Calculated properties

We ran r²SCAN+rVV10 on GeSi8 (P21/m) and found that its crystallographic density Dx is 2.64 g/cm^3, its decomposition energy (negative if stable) is 39 meV atom⁻¹ and its E_coh per atom is 4.69 eV/atom.
When Rh5Cd2B2As (P4/mbm) is calculated with LDA, the crystallographic density Dx is 10.85 g/cm^3, the decomposition energy (negative if stable) is 14 meV atom⁻¹ and the density of states at the Fermi energy is 0.45 per eV per atom.
When SnGeI4 (P2/m) is calculated with r²SCAN, the crystallographic density Dx is 4.78 g/cm^3, the decomposition energy (negative if stable) is 7 meV atom⁻¹ and the E_coh per atom is 2.44 eV/atom.
We ran r²SCAN on PuOTe (P4/nmm) and found that its crystallographic density Dx is 10.55 g/cm^3, its decomposition energy (negative if stable) is 18 meV atom⁻¹, its E_coh per atom is 5.20 eV/atom and its density of states at the Fermi energy is 0.20 per eV per atom.
When AlV2O4 (Pmma) is calculated with r²SCAN+U, the crystallographic density Dx is 4.42 g/cm^3, the decomposition energy (negative if stable) is 29 meV atom⁻¹ and the density of states at the Fermi energy is 0.13 per eV per atom.
When Ti2Ge2N (P63/mmc) is calculated with GGA-PBEsol, the crystallographic density Dx is 6.20 g/cm^3, the decomposition energy (negative if stable) is 66 meV atom⁻¹ and the density of states at the Fermi energy is 0.59 per eV per atom.
We ran r²SCAN on ZnRe2N4 (Pnnm) and found that its crystallographic density Dx is 10.77 g/cm^3, its decomposition energy (negative if stable) is -68 meV atom⁻¹ and its E_coh per atom is 5.27 eV/atom.
We ran r²SCAN on Ru3Si (P4/mmm) and found that its crystallographic density Dx is 10.59 g/cm^3, its decomposition energy (negative if stable) is 77 meV atom⁻¹, its E_coh per atom is 6.13 eV/atom and its density of states at the Fermi energy is 0.61 per eV per atom.